* YI<sub>3</sub> (yttrium(III) iodide) [R-3], (10-17) surface plane, outermost layer I, subsurface I and Y: r2SCAN+rVV10 surface formation energy 0.20 J/m²
* EuSn<sub>3</sub> [Pm-3m], (100) surface plane, outermost layer a half-occupied layer of EuSn, subsurface 2 Sn: DFT (r2SCAN) surface formation energy 0.79 J/m²
* LaAg(SeO<sub>4</sub>)<sub>2</sub> [P-1], (010) surface plane, outermost layer O, subsurface O and AgO: DFT (r2SCAN) surface formation energy 0.28 J/m²
* SiTe2 [Ibam], (010) surface, ending in Te over Si: r2SCAN+rVV10 surface formation energy 0.16 J/m²
* Sr<sub>2</sub>Bi<sub>2</sub>O<sub>2</sub>Se<sub>3</sub> [C2/m], (010) surface plane, outermost layer Se (out of Sr<sub>2</sub>Bi<sub>2</sub>O<sub>2</sub>Se<sub>3</sub>), subsurface Sr<sub>2</sub>Bi<sub>2</sub>O<sub>2</sub>Se<sub>2</sub> (out of Sr<sub>2</sub>Bi<sub>2</sub>O<sub>2</sub>Se<sub>3</sub>) and Sr<sub>2</sub>Bi<sub>2</sub>O<sub>2</sub>Se<sub>3</sub>: DFT (r2SCAN) surface formation energy 0.55 J/m²
* HfGe [Fm-3m], (111) surface plane, outermost layer a half-occupied layer of Hf, subsurface Ge: DFT (r2SCAN) surface formation energy 2.39 J/m²
* Gd(NO<sub>3</sub>)(OH)<sub>2</sub> [P2<sub>1</sub>], (10-1) surface plane, outermost layer a half-occupied layer of O, subsurface N (out of NO), O (out of GdO), O, Gd (out of GdO), O (out of NO), H, H, a half-occupied layer of O and 2 O: r2SCAN+rVV10 surface formation energy 0.68 J/m²
* RbMnF<sub>4</sub>·H<sub>2</sub>O [C2/c], (11-1) surface plane, outermost layer H, subsurface Rb: r2SCAN+U surface formation energy 0.25 J/m²